RhTa₈ (I4/mmm), (110)-oriented surface, 13.6 Å thick layer; DFT (PBEsol); E_vac − EF 4.87 eV